Measurements on CdS (phase not stated) find a hole mass of 0.8 m_e (weighted average). When trigonal CdS (space group P3m1) is calculated with r2SCAN meta-GGA, the hole effective mass (harmonic mean over directions) is 0.381 m0.

We ran HSE06 hybrid DFT on rhombohedral NaScAg2Cl6 (space group R3) (remark: doubtful: two programs disagree under PBEsol) and found that its hole effective mass (harmonic mean over directions) is 3.558 m0.